Simulation summary

Q: What does GGA-PBEsol give for the band of the Si-O stretch of OH bonded to Si (mixed with the motion of the slab's own bonds; one mode per cell) at the reacting site before the step O-HfCl3* + MeOH → O-HfCl2(OMe)* + HCl (earlier: HfCl4 binds at O-H and loses Cl as HCl) on (101) surface of α-cristobalite SiO2 with 4.9 Q³ silanols/nm² (simulation cell of 1.6 nm²) (remark: such values missed their lab check in r2SCAN+rVV10)?
A: The wave number (harmonic) is 953 cm^-1.